Simulation summary

Calculations on C54 TiGe2 (space group Fddd) (+1.8% shear strain between [010] and [001]) with PBEsol yield an average nearest-neighbor distance of 2.607 angstrom, a minimum first-shell coordination distance d<sub>min</sub> of Ti of 2.607 angstrom and a longest Ti bond length in the first coordination shell of 2.884 angstrom.

Calculations on CoRuAl2 (space group P4/mmm) (-3% uniaxial strain along [001]) with PBEsol (remark: without LO-TO splitting) yield an ω<sub>max</sub>(Γ) of 413 1/cm.